HSE06 at r2SCAN's lattice run on hafnium zirconium oxide (HfZrO4) (No. 7), nitrogen–aluminum defect pair (N(O)–Al(Zr)), polar orthorhombic phase, alternating Hf and Zr (001) planes, +3 charge state, 3-fold coordinated O site, C1 symmetry finished: mean distance from N to 2 O neighbours (for the defect's N) = 1.332 Å, mean distance from Al to 3 O neighbours (for the defect's Al) = 1.826 Å